First-principles data

At the r2SCAN level, tetragonal ruthenium zinc silicide (RuZnSi4) [No. 140] shows an abs(C_Q) for Zn of 27.7 MHz, a highest-frequency Zn NQR line of 8.31 MHz, a principal EFG component V_zz at the Si site of 1.97 ×10²¹ V/m² and an EFG asymmetry (Si) of 0.05. According to r2SCAN, monoclinic ZrCaSiO5 [No. 15] has an abs(C_Q) for Zr of 63.9 MHz, a highest-frequency Zr NQR line of 18.9 MHz, a principal EFG component V_zz at the Si site of -0.90 ×10²¹ V/m² and an EFG asymmetry (Si) of 0.87. At the r²SCAN+rVV10 level, orthorhombic intermetallic Rb2KGaBi2 [No. 72] shows an abs(C_Q) for K of 3.27 MHz, a highest-frequency K NQR line of 1.81 MHz, a principal EFG component V_zz at the Ga site of 0.40 ×10²¹ V/m², an EFG asymmetry (Ga) of 0.12, an abs(C_Q) for Ga of 1.67 MHz and a highest-frequency Ga NQR line of 0.839 MHz. According to r2SCAN, Co5Zn2GaB2 [P4/mbm] has an abs(C_Q) for Ga of 9.33 MHz, a highest-frequency Ga NQR line of 4.66 MHz, a principal EFG component V_zz at the B site of 0.43 ×10²¹ V/m², an EFG asymmetry (B) of 0.50, an abs(C_Q) for B of 0.423 MHz and a highest-frequency B NQR line of 0.220 MHz. According to r²SCAN+rVV10, monoclinic cesium manganese neptunium sulfide (CsMnNpS3) [No. 11] has an abs(C_Q) for Mn of 26.2 MHz and a highest-frequency Mn NQR line of 7.17 MHz. At the r2SCAN level, rhombohedral calcium palladium antimonide (Ca2Pd3Sb) [No. 166] shows an abs(C_Q) for Pd of 115 MHz, a highest-frequency Pd NQR line of 34.6 MHz, a principal EFG component V_zz at the Sb site of 8.09 ×10²¹ V/m², an EFG asymmetry (Sb) of 0.00, an abs(C_Q) for Sb of 106 MHz and a highest-frequency Sb NQR line of 31.9 MHz. According to r²SCAN+U, Li2Ni2PdO6 [C2/m] has an abs(C_Q) for Ni of 15.9 MHz and a highest-frequency Ni NQR line of 8.04 MHz. According to r2SCAN, BaNiN3 [C2/m] has an abs(C_Q) for Ni of 26.5 MHz and a highest-frequency Ni NQR line of 13.7 MHz. According to r2SCAN, monoclinic CrKP2O5S2 [No. 5] has an abs(C_Q) for Cr of 9.77 MHz, a highest-frequency Cr NQR line of 4.92 MHz, a principal EFG component V_zz at the P site of 5.20 ×10²¹ V/m², an EFG asymmetry (P) of 0.50, a principal EFG component V_zz at the S site of 15.8 ×10²¹ V/m² and an EFG asymmetry (S) of 0.66. At the r2SCAN level, tetragonal intermetallic CaCo4Sn6 [No. 121] shows an abs(C_Q) for Co of 30.8 MHz and a highest-frequency Co NQR line of 6.55 MHz. At the r2SCAN level, tetragonal sodium zinc arsenide (NaZnAs) [No. 129] shows an abs(C_Q) for Zn of 2.71 MHz, a highest-frequency Zn NQR line of 0.813 MHz, a principal EFG component V_zz at the As site of 0.93 ×10²¹ V/m², an EFG asymmetry (As) of 0.00, an abs(C_Q) for As of 6.99 MHz and a highest-frequency As NQR line of 3.50 MHz. At the r2SCAN level, U3Ta2NbC6 [C2/m] shows an abs(C_Q) for Nb of 33.2 MHz and a highest-frequency Nb NQR line of 5.53 MHz.